Simulation summary

## Ta2VSe4 in C2/m
DFT-PBEsol results
mean distance from the V site to its 6 nearest neighbours: 2.560 Å

## KVO2 in C2/m
DFT-PBEsol results
mean distance from the V site to its 6 nearest neighbours: 2.038 Å

## PtVTe4 in P2/m
rev-vdW-DF2 results
mean distance from the V site to its 6 nearest neighbours: 2.725 Å

## SnV2O6 in C2/c
DFT-r2SCAN results
mean distance from the V site to its 6 nearest neighbours: 1.917 Å